Simulation summary

## Fe2Ni3Pt [P4/mmm]
rev-vdW-DF2 results
net magnetization: 1.22 μB/atom

## MoMn2Pt [C2/m]
r2SCAN results
remark: doubtful
net magnetization: 0.99 μB/atom

## CrMn$_{2}$Ni [No. 225], +3.6% biaxial strain in (001), no Poisson relaxation
PBEsol+SOC results
remark: doubtful
net magnetization: 1.07 μB/atom

## IrNi$_{5}$ [No. 65], -1.5% biaxial strain parallel to (010)
PBEsol results
net magnetization: 0.52 μB/atom